Computed values

formula & symmetry & case & theory & result \\
\hline
Mo2RuTe4 & P-1 & (001) surface, 14.1 Å film & SCAN+rVV10 & ionization potential (IP) 4.93 eV \\
YP5 & P21/m & (001) surface, 10.3 Å film & r2SCAN meta-GGA & surface energy σ 1.57 J m-2 \\
Ta₂Mo₂SSe₇ & No. 6 & Bi incorporated on the Se sublattice (site 4 of 7), on 1 of 14 sublattice sites & optB88-vdW & DOS within ~0.4 eV of EF 0.516 states/eV per atom \\
yttrium gold oxide YAuO₂ & No. 166 & - & SG4 & calculated direct gap Eg,dir 2.579 eV \\
AgIn₈ intermetallic & No. 139 & (100) slab, t_film = 14.7 Å & HSE06 hybrid DFT & calculated band gap 0.00 eV \\
hafnium telluride HfTe₄ & No. 124 & (110) slab, t_film = 9.2 Å & WC & ionization potential (IP) 4.63 eV \\
zirconium titanium copper silicide ZrTiCu₂Si₄ & No. 99 & - & r2SCAN meta-GGA & lattice parameter a 3.631 Å; lattice parameter c 8.813 Å; theoretical density 5.408 g/cm^3; mean nearest-neighbour (NN) spacing 2.508 Å; average distance d_avg from Zr to the 12 nearest atoms 2.875 Å \\
Ca2Cu3ZnGe4 & P-4m2 & neutral Ge-on-Cu antisite (5-fold site), 30-atom cell & HSEsol & DOS within ~0.4 eV of EF 0.254 states/eV per atom \\